Computed values

Q: What does RPBE give for ZrN (Fm-3m) (on the lattice of TiN)?
A: The elastic modulus C44 is 125.7 GPa.

Task: estimate the PBEsol result for Zr2NiZnGe2 (Immm) (-0.8% biaxial strain in the (010) plane).
Answer: a 3.683 Å, lattice constant b 3.854 Å, c 13.43 Å, D_calc 7.874 g/cm3, mean nearest-neighbor separation 2.588 Å and shortest Ni–X distance (X in the first shell) 2.502 Å

Q: What does MACE-MPA-0 (machine-learned potential) give for NbMo2Al6 (C222, orthorhombic) (remark: without LO-TO splitting)?
A: The highest-frequency Γ mode without LO–TO splitting is 307 1/cm.

Q: What does PBE give for Cu2Hg2N (P4/mmm, tetragonal)?
A: The theoretical bandgap is 0.00 eV.

Q: What does PBE give for WGeSi (I4mm, tetragonal)?
A: The heat of formation is -0.11 eV/atom.

Task: estimate the PBE result for FePO4-II (+2% biaxial strain in the (001) plane) (remark: doubtful: the average over energy may be far from the value at the Fermi level itself, and can even change the other way).
Answer: D(E) averaged from about 0.4 eV below to about 0.4 eV above EF 0.216 states/eV per atom and spin polarisation near the Fermi level -11.74 %

Task: estimate the PBE result for ordered TiSi0.5Ge0.5 (Pmmm, orthorhombic).
Answer: atomic volume 15.5 Å³ per atom

Q: What does PBE give for V4W4SnSi3 (P-43m)?
A: The heat of formation is 0.62 eV/atom.